{"formula": "BeZnSe₂", "sg": "R3m, rhombohedral", "xc": "r²SCAN", "effective mass of electrons in the (001) plane [m₀]": 0.39, "effective mass of electrons along the crystallographic c axis [m₀]": 0.28}
{"formula": "Sm2ReC2", "sg": "Pnma", "xc": "r²SCAN", "mean Bader atomic volume of samarium [Å3]": 18.3, "mean Bader atomic volume of rhenium [Å3]": 22.1, "mean Bader atomic volume of carbon [Å3]": 14.7}
{"formula": "rhodplumsite (Pb₂Rh₃S₂)", "xc": "r²SCAN", "rhodium 4d occupation number per atom": 8.2, "rhodium 4d band centre (filled states only, Fermi level at zero) [eV]": -2.77, "lead 6s occupation number per atom": 1.7, "lead 6s band centre (filled states only, Fermi level at zero) [eV]": -8.82, "lead 6p occupation number per atom": 2.1, "lead 6p band centre (filled states only, Fermi level at zero) [eV]": -3.70}
{"formula": "Ca₂BaO₃", "sg": "P3̄m1, trigonal", "xc": "r²SCAN", "C11 [GPa]": 167, "C12 [GPa]": 59.5, "C13 [GPa]": 59.0, "C33 [GPa]": 191, "C44 [GPa]": 61.5, "C14 [GPa]": 2.3}